{"formula": "BaSiSe3 (001)", "sg": "Pnma", "xc": "r²SCAN", "ionization potential [eV]": 5.1}
{"formula": "Sc15Ga5Sn4", "sg": "Cmcm", "xc": "r²SCAN", "shear modulus [GPa]": 58, "Young's modulus [GPa]": 139}
{"formula": "BiNdBa2O6", "sg": "P21/c", "xc": "r²SCAN", "energy of formation [eV per atom]": -2.6}
{"formula": "Os2Ti4O", "sg": "Fd-3m", "xc": "r²SCAN", "energy of formation [eV per atom]": -1.2}